At the r2SCAN level, CsRbGe2F6 in Pm shows a calculated E$_{gap}$ of 4.12 eV.